Simulation summary

SevenNet-l3i5+D3(BJ) (machine-learned potential) run on Sb2S3 [Pnma] finished: formation energy = -0.39 eV atom⁻¹ [experiment: formation enthalpy -36 kcal/mol (298 K)]
r²SCAN run on B2Ir3Zr [P6/mmm] (remark: doubtful: it includes the strain energy of another functional's geometry) finished: formation energy = -0.64 eV atom⁻¹